First-principles data

rev-vdW-DF2 run on trigonal ordered W0.75Mo0.25Se0.5Te1.5 (P3m1), W_i^×, pure-element reservoirs, 36-atom supercell (remark: doubtful: the cells may differ in a second way, such as a distortion that only some of them made, so their differences needn't come from the stated change) finished: formation energy = 3.32 eV
r2SCAN+SOC run on tetragonal BaZnAlSi2 (I-4m2), V_Ba^×, pure-element reservoirs, 25-atom supercell finished: formation energy = 2.14 eV
HSE run on YAg9Bi2 (P-1), neutral Ag-on-Bi antisite, 36-atom cell, from the pure elements (remark: doubtful: it includes the strain energy of another functional's geometry) finished: formation energy = 0.29 eV
r²SCAN run on cubic ScNbRuRh (F-43m), Sc_Rh^×, pure-element reservoirs, 32-atom supercell finished: formation energy = 1.81 eV